First-principles data

| Compound | Functional | Remark | Result |
|---|---|---|---|
| one platinum atom on free-standing graphene with a double vacancy whose 4 edge atoms are replaced by oxygen | rev-vdW-DF2 on r2SCAN+rVV10 geometries | not checked against measurements | energy barrier for passing through the monolayer from the landing site 2.42 eV |
| one Cs atom on a freestanding ML h-BN membrane with a tetra-vacancy (B site and its three nearest-neighbour sites empty) | rev-vdW-DF2 on r2SCAN+rVV10 geometries | not checked against measurements | energy barrier for passing through the monolayer from the landing site 6.81 eV |
| one Au adatom on freestanding intact graphene with the in-plane lattice expanded by 4% biaxially | rev-vdW-DF2 on r2SCAN+rVV10 geometries | not checked against measurements | energy barrier for passing through the monolayer from the landing site 9.08 eV |
| single Sb atom on freestanding 1T-PtSe2 monolayer with one Se vacancy in the top Se layer | HSE06+rVV10 on r2SCAN+rVV10 geometries | not checked against measurements; may not be converged | penetration barrier from above, relative to the landing site 3.50 eV; penetration barrier from below, relative to the landing site 1.30 eV |
| Pd adatom on freestanding h-BN (monolayer) with a four-atom pore, made by removing one N and its three neighbours, with all 6 rim atoms replaced by O | r2SCAN+rVV10 | not checked against measurements | energy barrier for passing through the monolayer from the landing site 0.05 eV |
| one Zn atom on free-standing monolayer 1H-MoS2 with a vacancy of one Mo and three of its S neighbours (cut from the upper face) | r2SCAN+rVV10 | not checked against measurements; the atom falls into the opening, which then holds it; a hop in from further out wasn't calculated; leaving the opening costs more | penetration barrier from above, relative to the landing site 0.00 eV; penetration barrier from below, relative to the landing site 0.00 eV |
| single Co atom on freestanding 1T-HfS2 monolayer with one S vacancy in the top S layer | r2SCAN+rVV10 | not checked against measurements | penetration barrier from above, relative to the landing site 1.43 eV; penetration barrier from below, relative to the landing site 2.01 eV |
| one Pb atom on suspended single-layer h-BN with a 21.8° tilt GB made of 5-7 rings, B-B bonded | RPBE on r2SCAN+rVV10 geometries | not checked against measurements; assumes that the spin changes freely | penetration barrier from above, relative to the landing site 6.73 eV; penetration barrier from below, relative to the landing site 6.61 eV |
| Fe adatom on free-standing single-layer 1H-MoS2 containing three empty S columns about one ring | rev-vdW-DF2 on r2SCAN+rVV10 geometries | not checked against measurements; assumes that the spin changes freely; leaving the opening costs more | energy barrier for passing through the monolayer from the landing site 0.90 eV |
| single Pb atom on freestanding pristine graphene | rev-vdW-DF2 on r2SCAN+rVV10 geometries | not checked against measurements | energy barrier for passing through the monolayer from the landing site 12.59 eV |
| one Na atom on free-standing pristine monolayer 1H-NbS2 | rev-vdW-DF2 | not checked against measurements | energy barrier for passing through the monolayer from the landing site 5.71 eV |
| single Rh atom on freestanding pristine graphene | HSE06+rVV10 on r2SCAN+rVV10 geometries | not checked against measurements; assumes that the spin changes freely | energy barrier for passing through the monolayer from the landing site 9.33 eV |
| single In atom on freestanding pristine monolayer 1H-MoS2 | HSE06+rVV10 on r2SCAN+rVV10 geometries | not checked against measurements | energy barrier for passing through the monolayer from the landing site 6.37 eV |
| one Au atom on free-standing monolayer 1T-PtSe2 with one Se vacancy in the upper face | r2SCAN+rVV10 | not checked against measurements; from below, a trap on the path costs more to leave | penetration barrier from above, relative to the landing site 2.57 eV; penetration barrier from below, relative to the landing site 0.52 eV |
| one Au atom on free-standing pristine monolayer 1H-TaS2 | rev-vdW-DF2 | not checked against measurements | energy barrier for passing through the monolayer from the landing site 3.33 eV |
| isolated nickel atom on a free-standing hexagonal BN monolayer with a single boron vacancy | r2SCAN+rVV10 | not checked against measurements; leaving the opening costs more | energy barrier for passing through the monolayer from the landing site 0.83 eV |
| single Rh atom on free-standing ML 1H-WS2 with a pair of nearest-neighbour vacant S columns | RPBE on r2SCAN+rVV10 geometries | not checked against measurements | energy barrier for passing through the monolayer from the landing site 2.52 eV |
| one Nb atom on free-standing graphene with a divacancy | HSE06+rVV10 on r2SCAN+rVV10 geometries | not checked against measurements; leaving the opening costs more | energy barrier for passing through the monolayer from the landing site 2.20 eV |
| single In atom on freestanding InSe monolayer with one Se vacancy in the top Se layer | rev-vdW-DF2 on r2SCAN+rVV10 geometries | not checked against measurements | penetration barrier from above, relative to the landing site 1.54 eV; penetration barrier from below, relative to the landing site 1.66 eV |
| single Cu atom on unsupported 1H-phase MoSe2 monolayer with a Mo vacancy and three of the Se atoms bonded to it also missing, cut from the upper face | r2SCAN+rVV10 | not checked against measurements; leaving the opening costs more | penetration barrier from above, relative to the landing site 0.09 eV; penetration barrier from below, relative to the landing site 0.00 eV |
| one Sr atom on unsupported monolayer h-BN with a di-vacancy defect | HSE06+rVV10 on r2SCAN+rVV10 geometries | not checked against measurements; leaving the opening costs more | energy barrier for passing through the monolayer from the landing site 3.72 eV |
| single Ag atom on freestanding pristine monolayer 1H-MoSe2 | rev-vdW-DF2 on r2SCAN+rVV10 geometries | not checked against measurements | energy barrier for passing through the monolayer from the landing site 4.17 eV |
| one Sn atom on free-standing graphene with a Stone-Wales defect | r2SCAN+rVV10 | not checked against measurements | energy barrier for passing through the monolayer from the landing site 6.32 eV |
| Sn adatom on freestanding h-BN monolayer with one B vacancy and 3 O substituents on its rim | RPBE on r2SCAN+rVV10 geometries | not checked against measurements; assumes that the spin changes freely | energy barrier for passing through the monolayer from the landing site 4.53 eV |
| one Mo atom on free-standing pristine monolayer 1H-MoS2, at 2% biaxial tension | HSE06+rVV10 on r2SCAN+rVV10 geometries | not checked against measurements; a trap on the path costs more to leave; assumes that the spin changes freely | energy barrier for passing through the monolayer from the landing site 0.80 eV |
| one Rh adatom on freestanding perfect h-BN monolayer with the in-plane lattice expanded by 4% biaxially | rev-vdW-DF2 on r2SCAN+rVV10 geometries | not checked against measurements | energy barrier for passing through the monolayer from the landing site 4.82 eV |
| one Ag atom on free-standing monolayer 1H-MoS2 with Re in place of one Mo | r2SCAN+rVV10 | not checked against measurements | energy barrier for passing through the monolayer from the landing site 5.30 eV |
| one zirconium atom on free-standing graphene with a double vacancy whose 4 edge atoms are replaced by oxygen | r2SCAN+rVV10 | not checked against measurements; leaving the opening costs more | energy barrier for passing through the monolayer from the landing site 1.56 eV |
| one Cs atom on free-standing nanoporous graphene with a pore made by removing one carbon hexagon, its 6 rim atoms replaced by O | RPBE on r2SCAN+rVV10 geometries | not checked against measurements; leaving the opening costs more | energy barrier for passing through the monolayer from the landing site 0.55 eV |
| one hafnium atom on free-standing monolayer 1H-TaS2 with one tantalum vacancy | RPBE on rev-vdW-DF2 geometries | not checked against measurements; a trap on the path costs more to leave; leaving the opening costs more | energy barrier for passing through the monolayer from the landing site 0.03 eV |
| one Ru atom on free-standing monolayer 1H-WS2 with two neighbouring empty S columns | r2SCAN+rVV10 | not checked against measurements; assumes that the spin changes freely; leaving the opening costs more | energy barrier for passing through the monolayer from the landing site 1.93 eV |
| one zinc atom on free-standing graphene with a double vacancy whose 4 edge atoms are replaced by oxygen | r2SCAN+rVV10 | not checked against measurements | energy barrier for passing through the monolayer from the landing site 2.53 eV |